Calculated properties

Q: What does a learned potential, Reuss's bound at 300 K, on a structure that the potential relaxed and DFT didn't give for Y<sub>5</sub>AsSe<sub>4</sub> [Immm]?
A: The bulk modulus in the Reuss approximation at 300 K computed with a machine-learned force field is 85.4 GPa.